Simulation summary

With r2SCAN with semicore states, we obtain for an O atom (bonded to 1 In, 1 Ga and 1 Zn at 1.86 to 2.16 Å) in amorphous InGaZnO4 (defect-free, quenched sample 7) (remark: such values missed their lab check; a learned potential made the glass; the sign means little, as η is near 1) a ¹⁷O C_Q of -4.29 MHz.

Calculations on an O atom (bonded to 2 Ga and 1 Zn; 2.65 Å from the defect) at an O vacancy (charge 0; the missing O was bonded to 1 In and 1 Ga; nearest metals Ga at 1.6 Å, In at 1.7 Å, Ga at 2.8 Å, Zn at 3.0 Å and Ga at 3.7 Å) in amorphous 1:4:1 indium-gallium-zinc oxide with r²SCAN (remark: such values missed their lab check; a learned potential made the glass) yield a ¹⁷O C_Q of 4.93 MHz and a quadrupole asymmetry parameter η of 0.52.

Calculations on an O atom (bonded to 4 In; 3.65 Å from the defect) at an O vacancy holding one H (charge +1; as H on metal; the missing O was bonded to 3 In; nearest metals In at 1.9 Å, In at 2.0 Å, In at 2.9 Å, In at 3.6 Å and In at 3.7 Å) in In2O3 with an amorphous structure with LAK on r2SCAN geometries (remark: such values missed their lab check; a learned potential made the glass; the sign means little, as η is near 1) yield a ¹⁷O C_Q of -1.52 MHz.

Calculations on an O atom (bonded to 1 In and 3 Zn at 1.93 to 2.45 Å) in amorphous In-Zn mixed oxide with a molar In-to-Zn ratio of 2:1 (defect-free, quenched sample 1) with r²SCAN (remark: such values missed their lab check; a learned potential made the glass) yield a ¹⁷O C_Q of -1.54 MHz and a quadrupole asymmetry parameter η of 0.61.

Calculations on an O atom (of a hydroxyl; neighbours Ga at 1.86 Å (which has 4 O), Zn at 2.15 Å (4 O); H at 0.972 Å; 0.97 Å from the defect) at interstitial H (charge -1; as a hydroxyl; nearest metals Ga at 2.3 Å, Zn at 2.8 Å, Ga at 3.0 Å, Ga at 3.1 Å and Ga at 3.1 Å) in amorphous Ga-Zn mixed oxide with a molar Ga-to-Zn ratio of 5:1 with LAK on r2SCAN geometries (remark: such values missed their lab check; a learned potential made the glass; metals trap two of the electrons, and in HSE06 such forms are almost never as stable as charge +1; the sign means little, as η is near 1) yield a ¹⁷O C_Q of -7.13 MHz and a quadrupole asymmetry parameter η of 0.90.

Calculations on an O atom (bonded to 3 Ga; 3.70 Å from the defect) at an O vacancy holding two H (charge +2; as one H on metal and a hydroxyl; the missing O was bonded to 4 Ga; nearest metals Ga at 1.8 Å, Ga at 2.0 Å, Ga at 2.2 Å, Ga at 2.2 Å and Ga at 3.3 Å) in amorphous In-Ga oxide (In:Ga = 1:2) with r²SCAN (remark: such values missed their lab check; a learned potential made the glass) yield a ¹⁷O C_Q of 4.28 MHz and a quadrupole asymmetry parameter η of 0.41.

With LAK on r2SCAN geometries, we obtain for an O atom (bonded to 2 In and 2 Ga; 2.52 Å from the defect) at interstitial H (charge -1; as H on metal; nearest metals In at 1.9 Å, In at 2.0 Å, Ga at 3.2 Å, Ga at 3.3 Å and In at 3.3 Å) in amorphous 2:1:1 indium-gallium-zinc oxide (remark: such values missed their lab check; a learned potential made the glass; usually not the lowest form at this charge) a ¹⁷O C_Q of 4.03 MHz.

Calculations on an O atom (bonded to 4 In; 3.39 Å from the defect) (the higher in coupling of 2 such) at an O vacancy (charge 0; the missing O was bonded to 3 In; nearest metals In at 1.7 Å, In at 2.1 Å, In at 2.1 Å, In at 3.1 Å and In at 3.6 Å) in amorphous 10:1:1 indium-gallium-zinc oxide with r²SCAN (remark: such values missed their lab check; a learned potential made the glass; the sign means little, as η is near 1) yield a ¹⁷O C_Q of -1.77 MHz and a quadrupole asymmetry parameter η of 0.98.

Calculations on an O atom (bonded to 4 In; 2.89 Å from the defect) at an O vacancy holding two H (charge +2; as one H on metal and a hydroxyl; the missing O was bonded to 2 In, 1 Ga and 1 Zn; nearest metals In at 2.0 Å, In at 2.2 Å, Ga at 2.2 Å, Zn at 2.9 Å and Ga at 3.4 Å) in amorphous 3:1:2 indium-gallium-zinc oxide with HSE06 on r2SCAN geometries (remark: such values missed their lab check; a learned potential made the glass) yield a ¹⁷O C_Q of 1.88 MHz.

With HSE06 on r2SCAN geometries, we obtain for an O atom (bonded to 3 In; 3.01 Å from the defect) at an O vacancy holding one H (charge -1; as H on metal; the missing O was bonded to 3 In and 1 Zn; nearest metals Zn at 1.6 Å, In at 2.1 Å, In at 2.2 Å, In at 3.6 Å and In at 3.7 Å) in amorphous 4:1:1 indium-gallium-zinc oxide (remark: such values missed their lab check; a learned potential made the glass; it may ionize in a larger cell; metals trap two of the electrons, and in HSE06 such forms are almost never as stable as charge +1; includes a lasting rearrangement of the glass; the sign means little, as η is near 1) a ¹⁷O C_Q of 2.35 MHz.

With r²SCAN, we obtain for an O atom (bonded to 1 In and 2 Ga; to 2 In and 1 Ga without the defect; 3.07 Å from the defect) at interstitial H (charge -1; as a hydroxyl; nearest metals Ga at 2.5 Å, In at 2.7 Å, Ga at 3.2 Å, In at 3.2 Å and Ga at 3.5 Å) in amorphous 2:2:1 indium-gallium-zinc oxide (remark: such values missed their lab check; a learned potential made the glass; it may ionize in a larger cell; metals trap two of the electrons, and in HSE06 such forms are almost never as stable as charge +1; includes a lasting rearrangement of the glass) a ¹⁷O C_Q of 4.30 MHz and a quadrupole asymmetry parameter η of 0.72.

Calculations on an O atom (bonded to 4 In; 3.73 Å from the defect) at an O vacancy (charge 0; the missing O was bonded to 4 In; nearest metals In at 1.8 Å, In at 2.2 Å, In at 2.3 Å, In at 2.5 Å and In at 3.7 Å) in amorphous 5:1:3 indium-gallium-zinc oxide with r²SCAN (remark: such values missed their lab check; a learned potential made the glass) yield a ¹⁷O C_Q of 0.85 MHz and a quadrupole asymmetry parameter η of 0.66.

With r²SCAN, we obtain for an O atom (bonded to 2 In and 2 Zn; 3.37 Å from the defect) at an O vacancy holding one H (charge +1; as H on metal; the missing O was bonded to 1 In and 3 Zn; nearest metals Zn at 1.9 Å, Zn at 2.0 Å, Zn at 2.1 Å, Zn at 2.7 Å and In at 3.0 Å) in amorphous In-Zn oxide (In:Zn = 1:1) (remark: such values missed their lab check; a learned potential made the glass; includes a lasting rearrangement of the glass; the sign means little, as η is near 1) a ¹⁷O C_Q of -0.93 MHz and a quadrupole asymmetry parameter η of 0.98.

With LAK on r2SCAN geometries, we obtain for an O atom (bonded to 2 In and 1 Ga; 3.38 Å from the defect) at interstitial H (charge -1; as H on metal; nearest metals In at 1.7 Å, Ga at 2.3 Å, In at 3.0 Å, Ga at 3.2 Å and Ga at 3.2 Å) in amorphous In-Ga mixed oxide with a molar In-to-Ga ratio of 3:1 (remark: such values missed their lab check; a learned potential made the glass; the structure isn't a minimum in HSE06; usually not the lowest form at this charge; includes a lasting rearrangement of the glass) a ¹⁷O C_Q of 5.33 MHz.

Calculations on an O atom (bonded to 4 Zn; 2.98 Å from the defect) at an O vacancy holding one H (charge -1; as H on metal; the missing O was bonded to 1 In, 1 Ga and 2 Zn; nearest metals Zn at 1.6 Å, In at 1.6 Å, Zn at 2.1 Å, Zn at 2.4 Å and Ga at 2.9 Å) in amorphous 1:1:4 indium-gallium-zinc oxide with HSE06 on r2SCAN geometries (remark: such values missed their lab check; a learned potential made the glass; it may ionize in a larger cell; metals trap two of the electrons, and in HSE06 such forms are almost never as stable as charge +1) yield a ¹⁷O C_Q of -2.53 MHz.

Calculations on an O atom (bonded to 1 In, 2 Ga and 1 Zn; to 2 Ga and 1 Zn without the defect; 3.89 Å from the defect) at an O vacancy (charge +2; the missing O was bonded to 3 Ga; nearest metals Ga at 2.3 Å, Ga at 2.6 Å, Ga at 2.8 Å, Ga at 2.8 Å and Zn at 2.9 Å) in amorphous 1:3:2 indium-gallium-zinc oxide with LAK on r2SCAN geometries (remark: such values missed their lab check; a learned potential made the glass) yield a ¹⁷O C_Q of 3.89 MHz.

Calculations on an O atom (bonded to 2 In and 1 Ga at 1.84 to 2.08 Å) in amorphous In-Ga mixed oxide with a molar In-to-Ga ratio of 2:1 (defect-free, quenched sample 1) with r²SCAN (remark: such values missed their lab check; a learned potential made the glass) yield a ¹⁷O C_Q of 5.51 MHz and a quadrupole asymmetry parameter η of 0.58.

With r²SCAN, we obtain for an O atom (bonded to 3 In and 1 Zn; to 3 In without the defect; 2.72 Å from the defect) at an O vacancy holding one H (charge -1; as H on metal; the missing O was bonded to 3 In; nearest metals In at 1.9 Å, In at 2.2 Å, In at 2.4 Å, In at 2.5 Å and Ga at 3.6 Å) in amorphous 5:1:6 indium-gallium-zinc oxide (remark: such values missed their lab check; a learned potential made the glass; it may ionize in a larger cell; metals trap two of the electrons, and in HSE06 such forms are almost never as stable as charge +1; includes a lasting rearrangement of the glass) a ¹⁷O C_Q of 1.86 MHz and a quadrupole asymmetry parameter η of 0.82.

Calculations on an O atom (bonded to 2 In, 1 Ga and 1 Zn; 2.84 Å from the defect) at an O vacancy (charge +2; the missing O was bonded to 2 In and 1 Zn; nearest metals In at 2.3 Å, In at 2.6 Å, Zn at 2.8 Å, Ga at 2.9 Å and Ga at 3.4 Å) in amorphous In-Ga-Zn oxide (In:Ga:Zn = 3:2:1) with r²SCAN (remark: such values missed their lab check; a learned potential made the glass) yield a ¹⁷O C_Q of -2.42 MHz and a quadrupole asymmetry parameter η of 0.83.

Calculations on an O atom (bonded to 3 Ga; 2.87 Å from the defect) at interstitial H (charge +1; as a hydroxyl; nearest metals Ga at 2.3 Å, Ga at 2.6 Å, Ga at 2.6 Å, Ga at 2.7 Å and Ga at 2.9 Å) in amorphous In-Ga oxide (In:Ga = 1:5) with LAK on r2SCAN geometries (remark: such values missed their lab check; a learned potential made the glass) yield a ¹⁷O C_Q of 3.24 MHz.

With LAK on r2SCAN geometries, we obtain for an O atom (bonded to 3 Zn; to 4 Zn without the defect; 1.67 Å from the defect) at interstitial H (charge -1; as a hydroxyl; nearest metals Zn at 2.3 Å, Zn at 2.4 Å, Zn at 2.5 Å, Zn at 2.7 Å and Zn at 2.9 Å) in amorphous In-Zn mixed oxide with a molar In-to-Zn ratio of 1:3 (remark: such values missed their lab check; a learned potential made the glass; it may ionize in a larger cell; metals trap two of the electrons, and in HSE06 such forms are almost never as stable as charge +1; includes a lasting rearrangement of the glass) a ¹⁷O C_Q of 2.27 MHz.

With LAK on r2SCAN geometries, we obtain for an O atom (bonded to 1 Ga and 2 Zn; 3.43 Å from the defect) at an O vacancy (charge +2; the missing O was bonded to 3 Ga; nearest metals Ga at 2.0 Å, Ga at 2.2 Å, Ga at 2.4 Å, Zn at 3.1 Å and Ga at 3.1 Å) in amorphous Ga-Zn mixed oxide with a molar Ga-to-Zn ratio of 2:1 (remark: such values missed their lab check; a learned potential made the glass; the sign means little, as η is near 1) a ¹⁷O C_Q of -3.26 MHz.

Calculations on an O atom (bonded to 1 In and 3 Zn; 3.01 Å from the defect) at an O vacancy (charge 0; the missing O was bonded to 4 In; nearest metals In at 1.7 Å, In at 1.8 Å, In at 2.5 Å, Zn at 2.9 Å and In at 2.9 Å) in amorphous In-Zn mixed oxide with a molar In-to-Zn ratio of 1:2 with HSE06 on r2SCAN geometries (remark: such values missed their lab check; a learned potential made the glass; includes a lasting rearrangement of the glass) yield a ¹⁷O C_Q of -2.86 MHz.

Calculations on an O atom (bonded to 2 In and 1 Ga at 1.90 to 2.25 Å) in amorphous 1:2:1 indium-gallium-zinc oxide (defect-free, quenched sample 3) with HSE06 on r2SCAN geometries (remark: such values missed their lab check; a learned potential made the glass) yield a ¹⁷O C_Q of 5.03 MHz.